First-principles data

At the HSE12 level, a (110) film of YbIr (about 12 Å thick, with Co for the outermost Ir) shows a calculated energy gap of 0.00 eV. At the r2SCAN meta-GGA level, B at the N position (B_{N}) (next to 6 V) in rhombohedral CN₃Ti₂V₂ in No. 166 (1 out of 12) shows an electronic density of states near the Fermi level (within about 0.4 eV) of 0.488 states/eV per atom. According to PET-OMAD-S (machine-learned potential), a neutral W-site vacancy (V_{W}) in orthorhombic ordered W₀.₅Mo₀.₅Rh in No. 25 (32 atoms per supercell, pure elements as reference) has a formation energy E_f of 2.51 eV. According to HSEsol, a neutral Mo-site vacancy (V_{Mo}) (next to 8 Mo) in tetragonal Mo₂Ta in No. 123 (simulation box of 24 atoms) has an electronic density of states near the Fermi level (within about 0.4 eV) of 0.543 states/eV per atom. At the HSE06 hybrid DFT level, a (110) surface slab of AgAu₂Zn (thickness ≈ 10 Å) (remark: doubtful) shows an electronic density of states near the Fermi level (within about 0.2 eV) of 0.188 states/eV per atom. According to DFT (PBEsol), Ca3In3Sn2 in Cmcm (remark: without LO-TO splitting) has a top zone-centre optical mode of 176 cm^-1. At the HSE06 hybrid DFT level, a neutral Ba-site vacancy (V_{Ba}) (next to 2 Ag and 1 Rh) in monoclinic Ag₂Ba₈PtRh in No. 10 (simulation box of 24 atoms) shows an electronic density of states near the Fermi level (within about 0.4 eV) of 0.562 states/eV per atom. At the HSE06 hybrid DFT level, monoclinic FO₃PSr in No. 14 shows a V/N of 13.9 Å³ per atom. According to HSE06 hybrid DFT, the (100) surface of NaLiSeO4 in I-4 (5.3 Å film) has an average nearest-neighbor distance of 1.761 angstrom, a film thickness measured between the outermost atomic centers of 3.246 angstrom and a shortest interatomic contact of 1.632 angstrom. According to DFT (PBEsol), the neutral H interstitial (Hᵢ) in monoclinic Ag₇Ca₃Pd₂ in No. 12 (36 atoms per supercell, pure elements as reference) has a formation energy E_f of -0.21 eV. At the HSE06 hybrid DFT level, orthorhombic NbPd₂ in No. 71 shows an electronic density of states near the Fermi level (within about 0.4 eV) of 0.493 states/eV per atom. At the MS1 level, the (101̄0) facet of trigonal KNaRbSb in No. 164 (14.6 Å thin film) shows a valence band maximum below the vacuum level of 2.35 eV. At the DFT (PBEsol) level, Cd substituting for Al in InAlSb2 in R3m (under -1% of biaxial strain in the (0001) plane ({111} on the underlying cubic axes), 14.3% Cd) shows a unit cell dimension a of 4.440 angstrom, a c lattice constant of 22.20 angstrom, an average bond length at the dopant site (4 nearest neighbors) of 2.770 angstrom and a ΔV_atom/V_atom of 0.489 %. According to HISS, Sb at the Sn position (Sb_{Sn}) (site 1 of 7) in tetragonal CdO₈Sn₇ in No. 99 (1 out of 14) has an electronic density of states near the Fermi level (within about 0.4 eV) of 0.106 states/eV per atom. At the r2SCAN meta-GGA level, Cr substituting for Ge (site 1 of 2) in SnGe2Si3N8 in Pm (1 in 4) shows a unit cell dimension a of 7.881 angstrom, a b of 3.044 angstrom, a c lattice constant of 8.006 angstrom, an average bond length at the dopant site (4 nearest neighbors) of 1.850 angstrom and a ΔV_atom/V_atom of 0.438 %. According to rVV10, the (110) facet of cubic GaRhRuZr in No. 216 (11.0 Å thin film) has a work function Φ of 4.40 eV. At the BLYP level, the (110) facet of tetragonal GaHf₅Mn₄ in No. 123 (6.7 Å thin film) shows a magnetic moment of 0.66 μB per atom. According to DFT-LDA, a neutral Ir-site vacancy (V_{Ir}) in tetragonal In₅Ir in No. 140 (simulation box of 24 atoms) has an electronic density of states near the Fermi level (within about 0.4 eV) of 0.388 states/eV per atom. At the HSE06 hybrid DFT level, orthorhombic O₄Pb₃ in No. 55 shows a unit cell dimension a of 7.147 angstrom, a b of 9.946 angstrom and a c lattice constant of 3.439 angstrom. At the r2SCAN meta-GGA level, the (112̄0) facet of trigonal C₂Ga₂MnMo₃ in No. 156 (6.0 Å thin film) shows an average nearest-neighbor distance of 2.166 angstrom, a film thickness measured between the outermost atomic centers of 4.836 angstrom and a shortest interatomic contact of 1.952 angstrom. At the r²SCAN+rVV10 level, Mo3B2 in P4/mbm shows an electronic density of states near the Fermi level (within about 0.4 eV) of 0.483 states/eV per atom. At the HSE06 hybrid DFT level, monoclinic CHgN₂ in No. 12 (remark: doubtful: two programs disagree under PBEsol) shows a calculated energy gap of 1.77 eV. At the DFT (PBEsol) level, the (101̄0) facet of hexagonal AuCa₆Sb₂ in No. 189 (7.1 Å thin film) shows a surface energy σ of 0.64 J/m². According to r2SCAN meta-GGA, Ag3GeS4 in Pmn21 has an electronic density of states near the Fermi level (within about 0.4 eV) of 0.597 states/eV per atom.